Computed values

formula, space group, case, theory, result, experiment
marcasite-type chromium diantimonide, -, "(010)-oriented surface, d_slab = 16.9 Å", DFT-PBEsol, electron work function 4.60 eV, -
Pt, Fm-3m, "(001) surface, 13.7 Å film", PET-OMAD-S (machine-learned potential), surface energy 2.06 J/m2, Pt (Fm-3m): mean surface energy 2.28 J/m² (at the melting point)
Pd2Ni5, C2/m, "(100) surface, 8.0 Å film", DFT-PBEsol, mean nearest-neighbour distance 2.448 angstrom; extent of the slab's atomic coordinates along the surface normal 7.030 angstrom; shortest interatomic distance 2.405 angstrom, -
CdMg2SSe2, Cmc2_1, "As incorporated on the Se sublattice, 25% As doping", DFT (r2SCAN), net spin magnetization integrated over the cell 1 μB; largest on-site spin moment 0.330 μB, -